Computed values

[r2SCAN on HSE06 geometries] wurtzite GaN (P63mc, no. 186), Mn on the Ga site (Mn_Ga), charge -1, spin 5/2, about C3v symmetry, nucleus: Ga with 4 N at 1.90 to 1.96 Å, 3.19 Å from the atom with the most spin, mean of 6 alike: ⁶⁹Ga quadrupolar coupling constant CQ = -12.4 MHz, spin-up minus spin-down electron count in the atom's Voronoi cell = 0.011 electrons